- As2CoTi3Zr3 (P-62m, #189): r²SCAN arsenic 4s occupation number per atom 1.5, barycentre of the filled part of the As 4s band referenced to the Fermi energy -11.82 eV, arsenic 4p occupation number per atom 3.8, barycentre of the filled part of the As 4p band referenced to the Fermi energy -3.97 eV
- Bi2FLa2OS4 (P-4m2, #115): r²SCAN λ at the reflectance dip 660 nm, R at the reflectance dip 17 %
- As2CaSr2 (Ibam, #72): r2SCAN+rVV10 minimum Ca–As interatomic distance 2.90 Å, minimum Sr–As interatomic distance 3.07 Å
- C3H8CoN2O6 (P212121, #19): r2SCAN+U+rVV10 mean atoms-in-molecules (AIM) basin volume for N 13.8 Å^3, mean atoms-in-molecules (AIM) basin volume for H 4.3 Å^3, mean atoms-in-molecules (AIM) basin volume for Co 9.2 Å^3, mean atoms-in-molecules (AIM) basin volume for C 6.4 Å^3, mean atoms-in-molecules (AIM) basin volume for O 15.7 Å^3
- C6H4Cl2CuN2S (P21/m, #11): r2SCAN+rVV10 ΔE_hull 264 meV atom⁻¹, atomization energy per atom 4.79 eV/atom, volumetric mass density 2.29 g/cm^3
- CuPd2Sr2 (Immm, #71): r²SCAN 450 nm reflectance 43 %, 550 nm reflectance 44 %, 633 nm reflectance 48 %, 650 nm reflectance 48 %
- Ge2O7Sr3 (I4/mmm, #139): r²SCAN germanium 4s occupation number per atom 0.6, band center ε_4s − E_VBM of occupied Ge states -7.97 eV, germanium 4p occupation number per atom 0.9, band center ε_4p − E_VBM of occupied Ge states -4.82 eV, oxygen 2p occupation number per atom 5.2, band center ε_2p − E_VBM of occupied O states -2.08 eV
- CeRhSn2 (Cmcm, #63): r²SCAN tin 5s occupation number per atom 1.3, barycentre of the filled part of the Sn 5s band referenced to the Fermi energy -7.60 eV, tin 5p occupation number per atom 2.6, barycentre of the filled part of the Sn 5p band referenced to the Fermi energy -2.74 eV
- BaAg4Sn (F-43m): r²SCAN electronic DOS at the Fermi energy 0.031 per eV per atom
- Au2La3Sb3 (P63/mmc, #194): r2SCAN+rVV10 solar absorptance at zero transmittance 53 %, visible light transmittance of a 10 nm film 28 %, bandwidth of hyperbolic dispersion 0.00 eV, mean imaginary dielectric constant ε₂ due to interband transitions at wavelengths of 800 to 2500 nm 15
- PdAg2Au (P4/mmm): r²SCAN calculated E_gap 0.00 eV
- BaI4Yb (P2/m, #10): r2SCAN+rVV10 atomic volume 45.4 Å³/atom